First-principles data

Formula  Symmetry  Case  Functional  Remark  Result  experiment
K2FrAs(10-13) surface  P63cm  -  r2SCAN  perhaps lowered by a distortion  surface energy 0.2 J/m2  -
BaZr(BO3)2  P21/m  -  r2SCAN  -  shear modulus 54 GPa; Young's modulus 135 GPa  -
Fe2TbSiC  Cmcm  double counting: fixed, kelvin: 600  PBEsol+DMFT at 600 K with a fixed double counting  4f levels left out  magnetic ions' share of the states at the poorer edge of the gap by DMFT, taken as 0 if there is no gap or a wide band sets it 0.00 %  -
Ru34AlO2  P3m1  -  r2SCAN  -  density 11.76 g/cm³; energy above competing phases 96 meV/atom; cohesive energy 6.19 eV/atom; states at Fermi level 0.75 per eV per atom  -
CoS2  Pa-3  (100) surface  r2SCAN  -  work function 4.8 eV  -
Co7TiSc11B16  P6/mmm  -  r2SCAN  -  volume 11 Å³/atom  -
FeAl  P4/mmm  -  r2SCAN  -  shear modulus 58 GPa; Young's modulus 148 GPa  FeAl (Pm-3m): Young's modulus = 260 GPa
ordered Ta0.25Nb0.75BeB  P-6m2  -  HSE06  -  calculated band gap 0.0 eV  -
CrMg2O4  Fd-3m  -  r2SCAN  -  largest atomic moment 1.53 μB; magnetisation 0.00 T; lead of parallel spins over the best other order -1 meV per magnetic atom  -
AlMnSi2  Cmmm  -  r2SCAN  -  calculated band gap 0.0 eV  -
Zn2SiO4  P4122  -  r2SCAN  -  bulk modulus 205 GPa  -
ordered BiTe0.5Se2.5  I4/mmm  -  r2SCAN+rVV10  -  magnetic moment 0.0 μB/atom  -